Task: estimate the r2SCAN + T-matrix and Boltzmann transport result for a Cd_Si center in 4H-carborundum (polytype 4H, site Si_h, q = -2, N_def = 1E20 cm^-3, carrier scattering excluded) (remark: this method missed its lab check on dopants that give free carriers; the defect's scattering is probably a little low).
Answer: mean phonon scattering rate at 2 THz due solely to defect-induced IFC changes 0.074 ns⁻¹, mean phonon scattering rate at 3 THz due solely to defect-induced IFC changes 0.41 ns⁻¹, mean phonon scattering rate at 4 THz due solely to defect-induced IFC changes 1.6 ns⁻¹, mean phonon scattering rate at 6 THz due solely to defect-induced IFC changes 27 ns⁻¹, mean phonon scattering rate at 8 THz due solely to defect-induced IFC changes 140 ns⁻¹ and mean phonon scattering rate at 12 THz due solely to defect-induced IFC changes 75 ns⁻¹